* TiGeO4 (No. 65): r2SCAN bulk elastic modulus 241 GPa
* BaHg (No. 221), (110) surface, t_film = 14.4 Å: PBEsol density of states N(E) averaged over approximately E_F ± 0.2 eV 0.799 states/eV per atom
* 2H-SiC (P63mc), (10-10) surface, 5.3 Å film, hydrogen-capped: HSE06@PBE calculated VBM–CBM gap 4.4 eV [observed: bulk SiC (2H, P63mc): band gap = 3.2 eV]
* B3 AlAs, (110) surface, t_film = 12.2 Å: r2SCAN electron affinity χ 4.2 eV [observed: AlAs (zincblende, F-43m): electron affinity = 3.51 eV (298 K)]
* ScGaO3 (Pnma), (001) surface, 5.0 Å film: r2SCAN calculated VBM–CBM gap 3.4 eV
* chalcopyrite MgSiAs2: r2SCAN polycrystalline shear modulus in the Voigt-Reuss-Hill approximation 32.62 GPa, VRH Young's modulus 84.09 GPa, elastic stiffness coefficient c11 106.8 GPa, elastic stiffness coefficient c12 46.19 GPa, elastic stiffness coefficient c13 54.60 GPa, elastic stiffness coefficient c33 77.65 GPa
* MoReS4 (Cm), sheet, 3 layers: PBE+D3(BJ) cleavage energy E_cl 0.6 J m-2
* CePtSi2 (No. 63), (001) surface, t_film = 6.4 Å: PBE magnetic moment 0.2 μ_B/atom
* ordered Zn0.25Cd0.75Se (No. 121), two-dimensional structure, N = 5 layers: HSE06@PBE ionisation energy 6.3 eV
* ScInN2 (C2/m), (100) surface, 4.8 Å film: PBEsol WF 3.3 eV
* m-ZrO2, neutral Li interstitial, 24-atom supercell: BLYP calculated max. energy gap near E_F 3.445 eV, calculated energy separation between the highest filled and lowest empty states 0.000 eV [observed: undoped ZrO2 (monoclinic, P21/c): band gap = 5.83 eV (direct)]
* rhombohedral Bi2Se3 (R-3m), sheet, 1 layer: PBEsol+D3 ionisation energy 5.9 eV